According to BEEF-vdW, H<sub>2</sub>Hg<sub>2</sub>O<sub>3</sub> (No. 164) has a formation energy from the elements of -0.4 eV per atom. At the HSE06 hybrid DFT level, Zr4Mo (C2/m) (remark: doubtful: it includes the strain energy of another functional's geometry) shows a formation energy from the elements of 0.1 eV per atom.